When Na1 Si1 in C2/c, no. 15 is calculated with G0W0 from r2SCAN, before the exciton, the computed G0W0 band gap without excitonic effects is 2.05 eV.